At the r2SCAN+rVV10 level, a neutral Al-on-Sc antisite in ScZnGaAl (Pmmm) (32-atom cell) shows a density of states within about 0.4 eV of the Fermi level of 0.321 states/eV per atom. According to HSE06+D3(BJ), a neutral Se vacancy (V_Se) (site 5 of 5) in ZrTa2Pt2Se10 (P-3m1, trigonal) (45-atom supercell) has a density of states within about 0.4 eV of the Fermi level of 0.263 states/eV per atom. According to EV93, a substitutional W impurity at the Mo site (W_Mo) in VMo2S4 (P-1, triclinic) (site fraction 1/8) (remark: doubtful: the cells may differ in a second way, such as a distortion that only some of them made, so their differences needn't come from the stated change) has a density of states within about 0.4 eV of the Fermi level of 0.403 states/eV per atom and a largest spin moment on one atom of 1.861 μB. According to DFT (r2SCAN), a neutral O vacancy (V_O) in YbBi2O4I (P4/mmm, tetragonal) (32-atom supercell) (remark: doubtful) has a density of states within about 0.4 eV of the Fermi level of 1.807 states/eV per atom. According to DFT (LDA), PbGe4 (Imm2, orthorhombic) has a density of states within about 0.4 eV of the Fermi level of 0.116 states/eV per atom. According to SOGGA, Pt3PdCoNiSi6 (Pm, monoclinic) has a density of states within about 0.4 eV of the Fermi level of 0.164 states/eV per atom. According to hybrid DFT (HSE06), Hg substituting for Au in CaAu2In (Fm-3m) (1 in 16) has a density of states within about 0.4 eV of the Fermi level of 0.314 states/eV per atom. At the r2SCAN+SOC level, a substitutional Bi impurity at the As site (Bi_As) (site 1 of 2) in Ca8As5Se (I-4, tetragonal) (site fraction 1/10) shows a density of states within about 0.4 eV of the Fermi level of 0.338 states/eV per atom. At the DFT (PBEsol) level, TaWCo9Cu (R3m) shows a density of states within about 0.4 eV of the Fermi level of 1.076 states/eV per atom, a spin polarisation near the Fermi level of -44.24 % and a largest spin moment on one atom of 1.290 μB. According to r2SCAN+rVV10, a substitutional Pt impurity at the Ni site (Pt_Ni) (site 3 of 4) in NiFe (R3m, rhombohedral) (6.25% Pt substitution) has a density of states within about 0.4 eV of the Fermi level of 0.846 states/eV per atom, a spin polarisation near the Fermi level of -66.68 %, a net spin moment of the cell of 56.14 μB and a largest spin moment on one atom of 2.934 μB. At the DFT (PBEsol) level, As substituting for Ge (site 3 of 10) in Sn2Ge5 (Cm) (1 in 30) shows a density of states within about 0.4 eV of the Fermi level of 0.142 states/eV per atom. At the optPBE-vdW level, Mn2PtGe (P4/mmm, tetragonal) shows a density of states within about 0.4 eV of the Fermi level of 0.849 states/eV per atom, a spin polarisation near the Fermi level of -32.80 % and a largest spin moment on one atom of 3.055 μB. At the DFT (LDA) level, a substitutional Cd impurity at the Ag site (Cd_Ag) in AgS2 (Fmmm, orthorhombic) (site fraction 1/10) shows a density of states within about 0.4 eV of the Fermi level of 0.197 states/eV per atom. According to r2SCAN+D3(BJ), 1T-VS2 has a density of states within about 0.4 eV of the Fermi level of 0.574 states/eV per atom, a spin polarisation near the Fermi level of 66.24 % and a largest spin moment on one atom of 1.156 μB. According to DFT (r2SCAN), a substitutional K impurity at the Ba site (K_Ba) in Ba2PdO2F2 (I4/mmm, tetragonal) (site fraction 1/10) has a density of states within about 0.4 eV of the Fermi level of 0.447 states/eV per atom. According to DFT (PBEsol), MgScCu2 (P4/mmm, tetragonal) has a density of states within about 0.4 eV of the Fermi level of 0.538 states/eV per atom. At the DFT (r2SCAN) level, neutral antisite Sb on the In sublattice (Sb_In) in BaIn2Sb (P4mm, tetragonal) (32-atom supercell) shows a density of states within about 0.4 eV of the Fermi level of 0.301 states/eV per atom. According to DFT (r2SCAN), a neutral C interstitial in Mg3Pt12Ge (P4/mmm) (32-atom cell) has a density of states within about 0.4 eV of the Fermi level of 0.542 states/eV per atom. At the r2SCAN+rVV10 level, neutral antisite Co on the Mo sublattice (Co_Mo) in TiVMoCo (F-43m, cubic) (32-atom supercell) shows a density of states within about 0.4 eV of the Fermi level of 0.634 states/eV per atom, a spin polarisation near the Fermi level of 33.62 %, a net spin moment of the cell of 4.375 μB and a largest spin moment on one atom of 1.506 μB. According to DFT (r2SCAN), a substitutional Cd impurity at the Cu site (Cd_Cu) in LaNi4Cu (F-43m, cubic) (site fraction 1/4) has a density of states within about 0.4 eV of the Fermi level of 0.958 states/eV per atom. According to r2SCAN+rVV10, Au substituting for Ru in SrRuIr2Ga4 (R-3m) (1 in 4) has a density of states within about 0.4 eV of the Fermi level of 0.346 states/eV per atom. At the DFT (LDA) level, a substitutional Si impurity at the C site (Si_C) (site 2 of 3) in Sn2Ge7C3 (Cm, monoclinic) (site fraction 1/9) shows a density of states within about 0.4 eV of the Fermi level of 0.077 states/eV per atom. At the AM05 level, rock-salt CeN shows a density of states within about 0.4 eV of the Fermi level of 1.679 states/eV per atom. According to r2SCAN+SOC, a substitutional Sn impurity at the vanadium site (Sn_V) in V3Cr4 (R-3, rhombohedral) (site fraction 1/12) has a density of states within about 0.4 eV of the Fermi level of 0.885 states/eV per atom.